{"formula": "SrMo15", "sg": "Cmmm", "case": "middle pair", "xc": "r2SCAN+D3(BJ)-ATM", "remark": "doubtful", "defect–defect interaction energy (negative if attractive) [eV]": 0.109}
{"formula": "Sn2Ge2BSi7", "sg": "P1", "case": "small pair separation", "xc": "r2SCAN+SOC", "remark": "doubtful: it includes the strain energy of another functional's geometry", "defect–defect interaction energy (negative if attractive) [eV]": 0.858}
{"formula": "Mg7AgSi4", "sg": "Cm", "case": "distant dopant pair", "xc": "HSEsol", "remark": "doubtful: it includes the strain energy of another functional's geometry", "defect–defect interaction energy (negative if attractive) [eV]": 0.060}
{"formula": "AlZn5SeTe5", "sg": "Aem2", "case": "middle pair", "xc": "DFT-HSE06", "remark": "doubtful: it includes the strain energy of another functional's geometry", "defect–defect interaction energy (negative if attractive) [eV]": 0.074}
{"formula": "In3Ga6As8Te", "sg": "Cm", "case": "middle pair", "xc": "r2SCAN+rVV10", "remark": "doubtful", "defect–defect interaction energy (negative if attractive) [eV]": 0.191}
{"formula": "Nb2PtRh5", "sg": "P4/mmm", "case": "distant dopant pair", "xc": "rev-vdW-DF2", "remark": "doubtful: it includes the strain energy of another functional's geometry", "defect–defect interaction energy (negative if attractive) [eV]": 0.071}
{"formula": "SrMo8C9", "sg": "Cc", "case": "middle pair", "xc": "DFT-r2SCAN", "remark": "doubtful: the cell, or its vacuum, may be too small for this result", "defect–defect interaction energy (negative if attractive) [eV]": -0.515}
{"formula": "Pd9Te16N2", "sg": "P1", "case": "middle pair", "xc": "rev-vdW-DF2", "remark": "doubtful: it includes the strain energy of another functional's geometry", "defect–defect interaction energy (negative if attractive) [eV]": -0.046}
{"formula": "Sn6GaGe8C3", "sg": "P1", "case": "far pair", "xc": "PET-OMAD-S (machine-learned potential)", "defect–defect interaction energy (negative if attractive) [eV]": -0.005}
{"formula": "ZnRu7Si8", "sg": "Cmmm", "case": "middle pair", "xc": "PET-OMat-S (machine-learned potential)", "defect–defect interaction energy (negative if attractive) [eV]": -0.175}
{"formula": "WSi7GeC7", "sg": "Cm", "case": "small pair separation", "xc": "DFT-HSE06", "remark": "doubtful: it includes the strain energy of another functional's geometry", "defect–defect interaction energy (negative if attractive) [eV]": -1.318}
{"formula": "Ru2Co2Cu4Al7Cd", "sg": "I4mm", "case": "small pair separation", "xc": "DFT-r2SCAN", "remark": "doubtful: the reference from which the result counts may be unsound", "defect–defect interaction energy (negative if attractive) [eV]": -1.043}
{"formula": "ScCu5Ga6Si", "sg": "Cm", "case": "small pair separation", "xc": "DFT-HSE06", "remark": "doubtful: it includes the strain energy of another functional's geometry", "defect–defect interaction energy (negative if attractive) [eV]": 0.118}
{"formula": "Sr3Hf3HO8", "sg": "I4/mcm", "case": "middle pair", "xc": "DFT (LDA)", "remark": "doubtful: it includes the strain energy of another functional's geometry", "defect–defect interaction energy (negative if attractive) [eV]": -0.536}
{"formula": "IrPt5Pd4Si5", "sg": "C2", "case": "close pair", "xc": "r2SCAN+SOC", "remark": "doubtful: it includes the strain energy of another functional's geometry", "defect–defect interaction energy (negative if attractive) [eV]": -0.002}
{"formula": "Mg4B15Ge", "sg": "P1", "case": "distant dopant pair", "xc": "DFT-r2SCAN", "remark": "doubtful: the reference from which the result counts may be unsound", "defect–defect interaction energy (negative if attractive) [eV]": -1.726}
{"formula": "Mg6W3O14N", "sg": "Cm", "case": "middle pair", "xc": "DFT-PBEsol", "remark": "doubtful: two programs disagree under PBEsol", "defect–defect interaction energy (negative if attractive) [eV]": -1.153}
{"formula": "Ta6SbAs8P3", "sg": "P1", "case": "small pair separation", "xc": "SevenNet-0 (machine-learned potential)", "defect–defect interaction energy (negative if attractive) [eV]": 0.095}
{"formula": "Ta9MoNb2C6", "sg": "P3m1", "case": "far pair", "xc": "HISS", "remark": "doubtful: it includes the strain energy of another functional's geometry", "defect–defect interaction energy (negative if attractive) [eV]": 0.032}
{"formula": "Hf7NbRh2Zn2", "sg": "I4/mmm", "case": "far pair", "xc": "GAM", "remark": "doubtful: it includes the strain energy of another functional's geometry", "defect–defect interaction energy (negative if attractive) [eV]": 0.005}
{"formula": "Zn25Cd2", "sg": "P1", "case": "middle pair", "xc": "CHGNet 0.3.0 (machine-learned potential)", "remark": "doubtful: the cells may differ in a second way, such as a distortion that only some of them made, so their differences needn't come from the stated change", "defect–defect interaction energy (negative if attractive) [eV]": -0.034}
{"formula": "In7NiSe8", "sg": "Cm", "case": "middle pair", "xc": "r2SCAN+rVV10", "remark": "doubtful: the cells may differ in a second way, such as a distortion that only some of them made, so their differences needn't come from the stated change", "defect–defect interaction energy (negative if attractive) [eV]": -0.645}
{"formula": "Mg2Nb16C9", "sg": "C2/m", "case": "middle pair", "xc": "DFT-HSE06", "remark": "doubtful: it includes the strain energy of another functional's geometry", "defect–defect interaction energy (negative if attractive) [eV]": -0.221}
{"formula": "ScTi7Ni4", "sg": "Imma", "case": "middle pair", "xc": "HISS", "remark": "doubtful: it includes the strain energy of another functional's geometry", "defect–defect interaction energy (negative if attractive) [eV]": -0.093}
{"formula": "Ag2Cd4Tl2S7Cl", "sg": "Cm", "case": "close pair", "xc": "DFT-PBEsol", "remark": "doubtful", "defect–defect interaction energy (negative if attractive) [eV]": -0.582}
{"formula": "Ta9As2Te16", "sg": "P1", "case": "small pair separation", "xc": "r2SCAN+D3(BJ)", "remark": "doubtful: the cells may differ in a second way, such as a distortion that only some of them made, so their differences needn't come from the stated change", "defect–defect interaction energy (negative if attractive) [eV]": 0.043}
{"formula": "Al5SiAs2Sb4", "sg": "Cm", "case": "distant dopant pair", "xc": "DFT-r2SCAN", "remark": "doubtful: the reference from which the result counts may be unsound", "defect–defect interaction energy (negative if attractive) [eV]": -0.081}
{"formula": "Nb8FeCo7Si8", "sg": "Fmm2", "case": "small pair separation", "xc": "CHGNet 0.3.0 (machine-learned potential)", "defect–defect interaction energy (negative if attractive) [eV]": 0.004}
{"formula": "Ga6Al2P2SiSb5", "sg": "Amm2", "case": "far pair", "xc": "WC", "remark": "doubtful: it includes the strain energy of another functional's geometry", "defect–defect interaction energy (negative if attractive) [eV]": 0.069}
{"formula": "Ti7PtC5", "sg": "R-3m", "case": "middle pair", "xc": "r2SCAN+SOC", "remark": "doubtful: it includes the strain energy of another functional's geometry", "defect–defect interaction energy (negative if attractive) [eV]": -0.467}
{"formula": "In7FeSe8", "sg": "P3m1", "case": "small pair separation", "xc": "r2SCAN+rVV10", "remark": "doubtful: it includes the strain energy of another functional's geometry", "defect–defect interaction energy (negative if attractive) [eV]": 0.062}
{"formula": "Ti9Fe2Au16", "sg": "I4/mmm", "case": "small pair separation", "xc": "PET-OMat-S (machine-learned potential)", "defect–defect interaction energy (negative if attractive) [eV]": 0.292}